Computed values

r²SCAN+rVV10 gives TiCl4 on the fluorinated (111) surface of bixbyite In2O3 carrying 3.4 bridging F atoms per nm² (molecular adsorbate, areal density 0.56 nm⁻²) (remark: a bond of the surface opens) a shortest bond from adsorbate Cl to surface In of 2.53 Å, a shortest bond from adsorbate Ti to surface O of 1.93 Å, a shortest bond from adsorbate Ti to surface F of 1.87 Å and a largest change in Ti-Cl bond length on adsorption of 0.348 Å.